Simulation summary

Task: estimate the r2SCAN+rVV10 result for monoclinic P21/c HfO2 co-doped with Y (3.12%) and V (3.12%) on the cation sublattice (stress-free, one quasi-random Hf30YVO64 cell).
Answer: mean Z* of Y 3.97 e, mean Z* of Hf 5.16 e, mean Z* of V 5.37 e and mean Z* of O -2.57 e

Q: What does r2SCAN+rVV10 give for oxygen-deficient, yttrium-doped HfO2 in the tetragonal P42/nmc structure (compensating vacancies on 1.56% of O sites, dopants on 6.25% of cation sites and filling one by one the adjacent cation layers stacked along b of the polar cell) (stress-free, Hf30Y2O63 cell) (remark: the tetragonal cell is distorted, and is tetragonal only on average; the cell is held, and may deform if free)?
A: The mean Z* of Y is 3.96 e, the mean Z* of Hf is 5.21 e and the mean Z* of O is -2.61 e.

Q: What does r2SCAN+rVV10 give for polar orthorhombic (Pca21) ZrO2 with Y on 12.5% of the cation sites, Si on 6.25% of the cation sites and compensating vacancies on 3.12% of the O sites (stress-free, one quasi-random Zr26Y4Si2O62 cell)?
A: The mean Z* of Y is 4.00 e, the mean Z* of Zr is 5.29 e, the mean Z* of Si is 3.88 e and the mean Z* of O is -2.60 e.